Simulation summary

We ran hybrid DFT (HSE06) on the Mn-N pair (Mn_{Ga}–N_{i}) in wurtzite gallium mononitride [P63mc, hexagonal] (charge -1, spin 2, about Cs symmetry, nucleus: Ga with 5 N at 1.93 to 2.03 Å, 3.16 Å from the atom with the most spin) (remark: the isotropic part lacks core polarization) and found that its principal ⁶⁹Ga hyperfine value (smallest in size) is 19.4 MHz, its principal ⁶⁹Ga hyperfine value (middle in size) is 20.5 MHz and its principal ⁶⁹Ga hyperfine value (largest in size) is 23.9 MHz.
When Ag at the Ga position (Ag_{Ga}) in β-gallium sesquioxide [C2/m, monoclinic] (charge 0, spin 1, on the Ga site with 6 O at a mean 2.00 Å, about Cs symmetry, nucleus: Ga with 6 O at 1.93 to 2.06 Å, 3.08 Å from the atom with the most spin, mean of 2 alike) is calculated with hybrid DFT (HSE06) (remark: the isotropic part lacks core polarization), the principal ⁶⁹Ga hyperfine value (smallest in size) is -19.5 MHz, the principal ⁶⁹Ga hyperfine value (middle in size) is -20.1 MHz and the principal ⁶⁹Ga hyperfine value (largest in size) is -20.7 MHz.
When a vacancy of Ga next to interstitial H in zinc-blende GaP [F-43m] (charge -1, spin 1/2, about Cs symmetry, nucleus: Ga with 4 P at 2.34 to 2.39 Å, 5.83 Å from the atom with the most spin, mean of 2 alike) is calculated with hybrid DFT (HSE06) (remark: the isotropic part lacks core polarization), the principal ⁶⁹Ga hyperfine value (smallest in size) is 27.4 MHz, the principal ⁶⁹Ga hyperfine value (middle in size) is 27.9 MHz and the principal ⁶⁹Ga hyperfine value (largest in size) is 40.7 MHz.